BiCl₃ in P2₁/c; an optimally tuned hybrid (PBE-based); tuned share of exact exchange at short range 36.1 %; spread of the Wannier function that it's tuned on 1.35 Å²
(As₄S₅)(As₄S₄Cl₂) in P1; r2SCAN+D4; density 2.93 g/cm³; energy above competing phases 48 meV/atom
Au2TlP2 in Cmcm; r2SCAN+rVV10; bulk modulus 88 GPa
AlVO₄ in Cmcm, without spin polarization; DFT-r2SCAN; volume 11 Å³ per atom
CaCuAs in P6₃/mmc; DFT-r2SCAN; density 4.99 g/cm³; energy above competing phases -87 meV/atom; cohesive energy 3.90 eV/atom
NaSbO₃ in Pnma; DFT-r2SCAN; density 5.09 g/cm³; energy above competing phases 163 meV/atom; cohesive energy 4.05 eV/atom; vs experiment: NaSbO3 (brizziite, R-3): density 4.95 g/cm³ (calculated from X-ray cell)
AuPS₄ in C2/c; DFT-r2SCAN; energy given off on taking up O2 5.08 eV per molecule; mass that the first step takes up as O2 11.2 %
Co2Mn3S4Br2 in P-4m2; r2SCAN+rVV10; exfoliation energy 14.8 meV/Å²